| crystal | symmetry | system | method | remark | result |
|---|---|---|---|---|---|
| Ag on Se's site in free-standing monolayer 2H-WSe2 | - | - | HSE06 hybrid DFT | such sites, shapes and spins missed their lab check | net spin moment (charge -1) 2 μB; distance from the Ag atom to its nearest neighbour, W (charge -1) 2.83 Å; Bader charge of the Ag atom (charge -1) 0.03 e |
| bare Ru(0001) versus methylated amorphous SiO2 (a model of SiOCH), with 2.8 Si-CH3 and 1.4 OH per nm² | - | initial uptake of (1-ethyl-1,4-cyclohexadiene)(ethylbenzene)ruthenium after the inhibitor bis(dimethylamino)dimethylsilane (100 Pa; a full layer wherever it stays), precursor at 10 Pa | transition-state theory on rev-vdW-DF2//r2SCAN+rVV10 (no better than guessing on published processes) | this method missed its lab check on sticking probabilities; first steps on ideal surfaces, not a film's selectivity; one patch of a glass that a learned potential made; the limits are for a further step that takes 1 s or no time; the slab may have a lower form; this approach missed its lab check on selectivity; uptake on Ru(0001) is rough; uptake on SiOCH may be too low | lower limit of log10 of the uptake rate on Ru(0001) over that on SiOCH (250 °C) -7.2; lower limit of log10 of the uptake rate on Ru(0001) over that on SiOCH (350 °C) -5.7; upper limit of log10 of the uptake rate on Ru(0001) over that on SiOCH (250 °C) -4.4; upper limit of log10 of the uptake rate on Ru(0001) over that on SiOCH (350 °C) -1.1 |
| silicon-rich a-SiN:H ([H] = 13 at.%, cell composition Si52N56H16) | - | reaction Si-H + HF → Si-F + H2 of one molecule with one Si-H bond, single site chosen for low product energy, bond length: 1.49 Å, attacked Si coordination: 1 H + 3 N, leaving H coordination: 1 Si | r2SCAN+rVV10 | this method missed its lab check on reaction energies; the glass is a bond-switching model | reaction energy (from the free gas and the empty glass, with the by-product removed to the gas, negative if favourable) -1.63 eV |
| In2O3:Y (Ia-3, [Y] = 9.5×10²⁰ cm⁻³, 3.12% of In sites) | - | neutral dopant in a periodic supercell, site coordinated by 6 O, undoped r2SCAN lattice parameters, site symmetry 2, without SOC | LAK on r2SCAN geometries | the same calculation in HSE06 missed its lab check; another form is close in energy, and other methods may prefer it | calculated change in the band gap on doping (between the host-like band edges) 0.111 eV |
| the reaction NH3* + Cl* → NH2* + HCl* on Si-terminated HfSi(210) (axes b < c < a) | - | - | harmonic transition-state theory on RPBE//rev-vdW-DF2 | freeing the products takes more than this barrier; a reactant or product has no intact minimum | log10 of the forward rate constant in s⁻¹ (200 °C, per site at unit coverages) -6.5; log10 of the forward rate constant in s⁻¹ (300 °C, per site at unit coverages) -2.9; log10 of the forward rate constant in s⁻¹ (400 °C, per site at unit coverages) -0.4 |
| a-In-Zn-O (cation ratio In:Zn = 1:2) | - | Zn atom (bonded to 4 O; 3.46 Å from the defect) at an O vacancy (charge +2; the missing O was bonded to 4 In; nearest metals In at 2.1 Å, In at 2.2 Å, In at 2.4 Å, In at 2.8 Å and Zn at 3.0 Å) | r2SCAN meta-GGA | such values missed their lab check; a learned potential made the glass; includes a lasting rearrangement of the glass; the sign means little, as η is near 1 | quadrupole coupling C_Q of ⁶⁷Zn 18.6 MHz; field-gradient asymmetry η 0.94 |
| non-crystalline Si3N4 with 4.3 surface NH2 and 4.3 surface NH per square nanometer | - | reaction phenol → OPh* + H* (by O-H scission, opening one of the surface's Si-N bonds), A = 1.16 nm² per cell | rev-vdW-DF2//r2SCAN+rVV10 | r2SCAN+rVV10 missed its lab check on barriers; its edge-sharing tetrahedra may be unusually reactive; one patch of a glass that a learned potential made; the slab has a lower form | activation barrier (from the adsorbed state) 1.13 eV; transition-state energy (relative to the separated reactants) 0.12 eV |
| 5-atom titanium cluster on the (111) surface of copper | - | lowest-energy geometry found, no chemical reaction with the support | RPBE | the same calculation in r2SCAN+rVV10 missed its lab check | binding energy per atom against isolated adatoms (positive if bound) 0.81 eV; energy to detach one atom as an isolated adatom 1.03 eV; energy per atom relative to the bulk metal 1.06 eV; binding energy per atom against free atoms (positive if bound) 3.75 eV; energy to split into adsorbed clusters of 3 and 2 atoms 1.20 eV |
| Si | Fd-3m, no. 227 | decohesion at a (111) layer of interstitial nitrogen atoms, Γ_N = 1.95 nm⁻² (1 per 4 primitive 2D cells), cell charge q = 0, cleaved between atomic planes spaced by 2.36 Å | PBEsol on rescaled r2SCAN geometries | not checked against measurements; may be of another magnetic state; may depend on the slab's thickness; less certain, as the guest may lift the face's reconstruction | change in the relaxed work of separation per N atom (its segregation energy from the crystal to the new surface, negative if it embrittles) -1.19 eV; relative change in the relaxed work of separation (from the pure crystal's) -13.1 %; relaxed work of separation (both faces together) 2.46 J/m² |
| amorphous Al2O3 on β-Ga2O3(-201) | - | Ga atom (bonded to 1 H at 1.74 Å and 3 O at 1.79 to 1.82 Å; bonded to the added H; 0.6 Å into the β-Ga2O3 from the interface) at an O vacancy with added H (charge +1; 1.0 Å into the β-Ga2O3 from the interface) in a stack | PBEsol ΔSCF on HSE06 geometries | atoms' shifts narrowly missed their lab check; one small model of the interface; the glass has partly ordered | core-level Ga 2p binding-energy shift (relative to the same atom without the defect) 0.71 eV; initial-state part of the Ga 2p shift (relative to the same atom without the defect) 1.02 eV; final-state (screening) part of the Ga 2p shift (relative to the same atom without the defect) -0.31 eV |
| (2×1)-reconstructed Ge(100) surface with each dimer atom capped by a single H | - | etch step (*Ge)2(*GeH)GeH + NH3(g) → (*Ge)2GeH(NH2) + *GeH2 (NH3 breaking the Ge-Ge dimer bond), simulation cell of 1.28 nm² | r2SCAN+rVV10 | this method missed its lab check on barriers | activation barrier (from the adsorbed state) 1.04 eV; transition-state energy (relative to the separated reactants) 0.81 eV; reverse barrier 0.47 eV; overall barrier (largest rise from any state to a later one) 1.04 eV |
| MoCp(CO)2(NO) adsorbed on Mo(110) precovered with 9.1 NH per nm² | - | in-plane cell area 1.75 nm² | RPBE//rev-vdW-DF2 | the same calculation in rev-vdW-DF2 missed its lab check on clean surfaces; an adsorbed state may be short-lived; it may split as it lands | change in adsorption energy from the clean surface (positive if weaker) 1.34 eV |